At the HISS level, ZrNbCN in Pmma (+1% biaxial strain in the (001) plane) shows a calculated band gap of 0.00 eV.
According to r2SCAN+D4, Bi2 Ga1 S6 Sb1 in R3m (at 1.5 GPa) has a calculated band gap of 0.63 eV.
At the rVV10 level, C₁₄H₄S₁₂ in P1̄ (-1% biaxial strain in the (001) plane) shows a calculated band gap of 0.95 eV.
According to HSE06, Ba2 O6 Sn1 Ti1 in P4/mmm (+0.75% uniaxial strain along [001]) has a calculated band gap of 3.23 eV.